First-principles data

With MACE-MPA-0 (machine-learned potential), we obtain for Hf₂Ge₃O₁₀ (C2/m, monoclinic) a min. optical phonon freq. at Γ (imag. as negative) of -246.7 cm⁻¹. With PBEsol, we obtain for delafossite copper indium oxide (R-3m, rhombohedral) (+2.25% biaxial (11-20) strain at constant perpendicular cell length) a min. optical phonon freq. at Γ (imag. as negative) of 123.4 cm⁻¹. Calculations on Ti4C3N (Pm-3m) with PET-OMat-S (machine-learned potential) yield a min. optical phonon freq. at Γ (imag. as negative) of 287.4 cm⁻¹. Calculations on anti-La2O3-type Mg₃Sb₂ with r²SCAN yield a min. optical phonon freq. at Γ (imag. as negative) of 77.37 cm⁻¹. Calculations on ZnPd₂Ti (Fm-3m, cubic) with PET-OMAD-S (machine-learned potential) yield a min. optical phonon freq. at Γ (imag. as negative) of 110.8 cm⁻¹. Calculations on Sc5GaN6 (C2/m) with MACE-MPA-0 (machine-learned potential) yield a min. optical phonon freq. at Γ (imag. as negative) of 83.48 cm⁻¹. With PBEsol, we obtain for rhombohedral germanium monotelluride (ε = +1.5% along [11-20], all other strain components zero) a min. optical phonon freq. at Γ (imag. as negative) of 63.22 cm⁻¹. Experimentally, unstrained NaNO3 (nitratine, R-3c) has a refractive index of 1.5 (at 589 nm, mean refractive index). Experimentally, unstrained NaNO3 (soda-niter, R-3c) has a size of the birefringence of 0.251 (single crystal, at 589 nm). Calculations on nitratine (sodium nitrate) (R-3c, rhombohedral) (-0.75% isotropic strain within the (0001) plane) with PBEsol yield a min. optical phonon freq. at Γ (imag. as negative) of 65.31 cm⁻¹, a ⟨ε_∞⟩ of 2.285, a long-wavelength index of refraction (isotropic average) of 1.512 and an optical anisotropy Δn (n_e − n_o) of -0.231. With PBE+D2, we obtain for wurtzite indium(III) phosphide a min. optical phonon freq. at Γ (imag. as negative) of 46.05 cm⁻¹. With PBEsol, we obtain for CaZn2P2 (P-3m1) (+2% biaxial strain in the (0001) plane) a min. optical phonon freq. at Γ (imag. as negative) of 86.17 cm⁻¹. With rev-vdW-DF2, we obtain for BP (P-6m2) a min. optical phonon freq. at Γ (imag. as negative) of 42.69 cm⁻¹. Calculations on Al₂CoRh (P4/mmm, tetragonal) (ε = +1.5% along [100], all other strain components zero) with RPBE yield a min. optical phonon freq. at Γ (imag. as negative) of 152.1 cm⁻¹.